First-principles data

Compound & Space group & Case & Theory & Change in total relaxation volume on association of the two defects [Å³] & max. displacement of a matrix atom [Å] & Bader charge on Al [e] & Minimum Al-Cu distance [Å] & Al off-site displacement [Å] & Bader charge on S [e] \\
\hline
Cu & Fm-3m & Al-S pair (Al on Cu's site and S on Cu's site), 108-site supercell, 2.83 Å apart, on lattice sites 2.53 Å apart, sharing 4 host neighbours & r²SCAN & 0.7 & 0.08 & 1.69 & 2.51 & 0.06 & -0.80 \\